First-principles data

crystal	space group	theory	result
KNaC2	Pnma, No. 62	r²SCAN	EFG tensor eigenvalue Vzz for K -1.14 ×10²¹ V/m²; K quadrupolar asymmetry parameter ηQ 0.07; modulus of the potassium nuclear quadrupole coupling e²Qq/h 1.67 MHz; highest zero-field quadrupole resonance frequency of the K nuclei 0.834 MHz; EFG tensor eigenvalue Vzz for Na -0.42 ×10²¹ V/m²; Na quadrupolar asymmetry parameter ηQ 0.23
La2SnF8	C2/m, No. 12	r²SCAN	EFG tensor eigenvalue Vzz for La 6.65 ×10²¹ V/m²; La quadrupolar asymmetry parameter ηQ 0.35; modulus of the lanthanum nuclear quadrupole coupling e²Qq/h 33.1 MHz; highest zero-field quadrupole resonance frequency of the La nuclei 7.01 MHz; EFG tensor eigenvalue Vzz for Sn 6.01 ×10²¹ V/m²; Sn quadrupolar asymmetry parameter ηQ 0.36
GdMoO4Cl	C2/m, No. 12	r²SCAN	EFG tensor eigenvalue Vzz for Gd 6.67 ×10²¹ V/m²; Gd quadrupolar asymmetry parameter ηQ 0.45; modulus of the gadolinium nuclear quadrupole coupling e²Qq/h 205 MHz; highest zero-field quadrupole resonance frequency of the Gd nuclei 106 MHz; EFG tensor eigenvalue Vzz for Mo 7.45 ×10²¹ V/m²; Mo quadrupolar asymmetry parameter ηQ 0.14
La2Mg4CuAg	Amm2, No. 38	r²SCAN	EFG tensor eigenvalue Vzz for Cu 5.94 ×10²¹ V/m²; Cu quadrupolar asymmetry parameter ηQ 0.07; modulus of the copper nuclear quadrupole coupling e²Qq/h 31.6 MHz; highest zero-field quadrupole resonance frequency of the Cu nuclei 15.8 MHz; EFG tensor eigenvalue Vzz for Ag 13.3 ×10²¹ V/m²; Ag quadrupolar asymmetry parameter ηQ 0.10
Ba2IrN	P4/mmm, No. 123	r²SCAN+rVV10	EFG tensor eigenvalue Vzz for Ba -26.6 ×10²¹ V/m²; Ba quadrupolar asymmetry parameter ηQ 0.25; modulus of the barium nuclear quadrupole coupling e²Qq/h 152 MHz; highest zero-field quadrupole resonance frequency of the Ba nuclei 76.8 MHz; EFG tensor eigenvalue Vzz for N -3.97 ×10²¹ V/m²; N quadrupolar asymmetry parameter ηQ 0.00
LaOI	P4/nmm	r²SCAN+rVV10	EFG tensor eigenvalue Vzz for La 11.2 ×10²¹ V/m²; La quadrupolar asymmetry parameter ηQ 0.00; modulus of the lanthanum nuclear quadrupole coupling e²Qq/h 55.7 MHz; highest zero-field quadrupole resonance frequency of the La nuclei 11.9 MHz; EFG tensor eigenvalue Vzz for O 0.37 ×10²¹ V/m²; O quadrupolar asymmetry parameter ηQ 0.00
CsSnPS4	Pnma, No. 62	r²SCAN+rVV10	EFG tensor eigenvalue Vzz for P -1.47 ×10²¹ V/m²; P quadrupolar asymmetry parameter ηQ 0.90
In7Te	Fm-3m	r²SCAN	EFG tensor eigenvalue Vzz for Te 0.00 ×10²¹ V/m²